Calculated properties

Formula	Space group	Theory	Calculated Eg^dir (G0W0+SOC) [eV]	Calculated offset of the smallest direct gap above the band gap in G0W0 with SOC [eV]
Li2SiO3	Cmc21	G₀W₀@r2SCAN (without spin-orbit coupling, for such light atoms)	9.35	0.37